DFT results

Task: estimate the RPBE on rescaled r2SCAN geometries result for a freestanding (111) thin film (t = 1.07 nm) of NiAl (Pm-3m) (13 atomic layers, Al-terminated on both sides, ordered O adlayer of 7.1 atoms/nm² on the top surface).
Answer: electronic density of states D(E_F) per atom of the conducting material 0.276 states/(eV atom)

Q: What does PBEsol on rescaled r2SCAN geometries give for a free-standing 0.95 nm diameter [010] nanowire of TiSi2 (Fddd) (with a the shortest axis and c the longest, 42 atoms per repeat, as Ti14Si28) (remark: partly reconstructed from the ideal cut)?
A: The DOS at E_F is 0.537 states/(eV atom).

Q: What does GGA-PBEsol give for boron atoms inserted at random interstitial positions in Ta (Im-3m) (3.0 defects per 100 lattice sites)?
A: The DOS at E_F is 1.2 states/(eV atom).

Q: What does PBEsol on rescaled r2SCAN geometries give for a free-standing 0.94 nm thick (111) film of Al3Sc (Pm-3m) (4 atomic layers)?
A: The DOS at E_F is 0.617 states/(eV atom).